DFT results

rev-vdW-DF2 gives the reaction Ir(CH2CHCH2)(CO)3* → Ir(CH2CCH2)(CO)3* + H* on Ir(211) precovered with 5.5 H per nm² (1.82 nm² cell) (remark: this method missed its lab check on clean surfaces' barriers) an ETS relative to the gas-phase reactant of -2.85 eV and a transition-state energy relative to that on the clean surface, both referenced to the gas phase of 1.09 eV. rev-vdW-DF2 gives the reaction Rh(C2H4)2(acac)* → Rh(C2H4)(acac)* + C2H4* on Rh(111) precovered with 11.4 Al per nm² (1.57 nm² cell, acac: acetylacetonate) (remark: this method missed its lab check on clean surfaces' barriers; the layer has a lower arrangement that the search missed; the barrier may be far too high, as the path may not begin at the reactant's lowest pose; the surface itself rearranges; the search may have missed a lower arrangement of the layer) an ETS relative to the gas-phase reactant of -3.47 eV. RPBE//rev-vdW-DF2 predicts that MoO₂F₂* → MoO₂F* + F* on Mo(110) precovered with 10.7 O/nm² (cell cross-section 1.12 nm^2) (remark: the layer has a lower arrangement that the search missed; the layer rearranges into a higher form than its reference, and a lower one may exist) has an ETS relative to the gas-phase reactant of -0.43 eV and a transition-state energy relative to that on the clean surface, both referenced to the gas phase of 1.59 eV. optB88-vdW//rev-vdW-DF2 gives the reaction Ni(dmap)2* → Ni(dmap)* + dmap* on Al/Ni-terminated NiAl(110) precovered with 1.2 dmap per nm² (1.64 nm² cell, dmap: 1-dimethylamino-2-propoxide) (remark: the same calculation in rev-vdW-DF2 missed its lab check on clean surfaces' barriers; the layer has a lower arrangement that the search missed; the search may have missed a lower arrangement of the layer; any barrier to entering the layer is left out; DFT didn't follow the whole path) an ETS relative to the gas-phase reactant of -1.87 eV. optB88-vdW//rev-vdW-DF2 gives the reaction AlCl* → Al* + Cl* on Al/Rh-terminated RhAl(110) precovered with 4.9 AlCl per nm² (cell cross-section 1.01 nm^2) (remark: the same calculation in rev-vdW-DF2 missed its lab check on clean surfaces' barriers; the barrier may be too high, as the path starts above the reactants' lowest state; any barrier to entering the layer is left out) an ETS relative to the gas-phase reactant of -0.94 eV. optB88-vdW//rev-vdW-DF2 gives the reaction Cu(acac)2* → Cu(acac)* + acac* on Al-terminated θ-CuAl2(001) precovered with 1.6 acac per nm² (1.83 nm² cell, acac: acetylacetonate) (remark: the same calculation in rev-vdW-DF2 missed its lab check on clean surfaces' barriers; the saddle has no imaginary mode on a rigid slab; the surface itself rearranges; the layer rearranges into a higher form than its reference, and a lower one may exist; the saddle is mainly another motion than the bond's breaking) an ETS relative to the gas-phase reactant of -4.37 eV. RPBE//rev-vdW-DF2 gives the surface reaction SiCl(CH₃)₃_ads → SiCl(CH₃)₂_ads + CH₃_ads over W(110) (remark: the path may rise further; a lower path, on which other bonds change too, may exist; only an estimate, as no saddle converged; further bonds break past the saddle) an ETS relative to the gas-phase reactant of 1.31 eV. RPBE//rev-vdW-DF2 gives Al(CH₃)₂Cl* → Al(CH₃)₂* + Cl* on Ir-precovered Al/Ir-terminated IrAl(110) (15.6 Ir/nm²) (cell cross-section 1.02 nm^2) (remark: the barrier may be far too high, as the path may not begin at the reactant's lowest pose) an ETS relative to the gas-phase reactant of -0.86 eV.